First-principles data

r²SCAN gives CsZnP (space group P6₃/mmc) (anion: P) a ΔE_rxn for hydrolytic decomposition yielding PH₃ of -0.68 eV per H₂O.